DFT results

gas-phase reaction Ru(C6H6)(C4H6) → Ru(C4H6) + C6H6, C4H6: butadiene
functional: PBE0-D3(BJ)
shortest Ru-C distance to the leaving ligand in the reactant: 2.189 Å
longest Ru-C distance to the leaving ligand in the reactant: 2.221 Å
total Wiberg-Mayer bond order to the leaving ligand: 1.88
Bader charge on the leaving ligand in the reactant: -0.19 e
electronic dissociation energy to unrelaxed fragments: 335 kJ/mol

gas-phase reaction Ru(acac)2(cod) → Ru(acac)2 + cod, acac: acetylacetonato, cod: 1,5-cyclooctadiene
functional: PBE0-D3(BJ)
shortest Ru-C distance to the leaving ligand in the reactant: 2.165 Å
longest Ru-C distance to the leaving ligand in the reactant: 2.169 Å
total Wiberg-Mayer bond order to the leaving ligand: 1.92
Bader charge on the leaving ligand in the reactant: -0.04 e
electronic dissociation energy to unrelaxed fragments: 445 kJ/mol

gas-phase reaction RuCpMe(CO)2 → RuMe(CO)2 + Cp
functional: PBE0-D3(BJ)
shortest Ru-C distance to the leaving ligand in the reactant: 2.262 Å
longest Ru-C distance to the leaving ligand in the reactant: 2.269 Å
total Wiberg-Mayer bond order to the leaving ligand: 1.11
Bader charge on the leaving ligand in the reactant: -0.21 e
electronic dissociation energy to unrelaxed fragments: 504 kJ/mol